Computed values

crystal	space group	case	method	remark	ΔEf [eV per atom]	measured
NbNiAl2	I4/mmm, #139	-	GGA-PBEsol	-	-0.16	-
MgHgSe2	R3m, #160	-	r²SCAN	doubtful: it includes the strain energy of another functional's geometry	-0.83	-
MgZnO2	P3m1, #156	-	GGA-PBEsol	doubtful: it includes the strain energy of another functional's geometry	-2.05	-
GaLu3O6	R3, #146	-	GGA-PBEsol	-	-3.14	-
MoZr2N3	P-3m1, #164	-	r²SCAN	doubtful: it includes the strain energy of another functional's geometry	-1.38	-
Sr2ZrSnO6	P4/mmm, #123	-	LDA	-	-3.15	-
Sb2Te	P4/nmm, #129	-	PBE+D3(BJ)	-	0.13	-
GaAl2AsSb2	Cm, #8	-	WC	doubtful: it includes the strain energy of another functional's geometry	-0.21	-
CdSnTe2	P4mm, #99	-	MACE-MPA-0 (machine-learned potential)	doubtful: it includes the strain energy of another functional's geometry	-0.08	-
Sr2BiNbO6	P4/mmm, #123	-	LDA	doubtful: it includes the strain energy of another functional's geometry	-2.71	-
titanium diselenide	-	isolated sheet	SevenNet-0 (machine-learned potential)	-	-1.14	-
Hf2Nb2VC5	R3m, #160	-	PET-MAD-S 1.6 (machine-learned potential)	-	-0.83	-
Al3N2As	Imm2, #44	-	GGA-PBEsol	-	-0.91	-
Sr2ScRuO6	R-3	-	GGA-PBE	-	-2.50	-
wurtzite gallium antimonide	-	-	r²SCAN	doubtful: it includes the strain energy of another functional's geometry	-0.23	GaSb (F-43m): formation enthalpy -43.9 kJ/mol (298 K)
ZrNbN2	P3m1	-	LDA	doubtful: it includes the strain energy of another functional's geometry	-2.00	-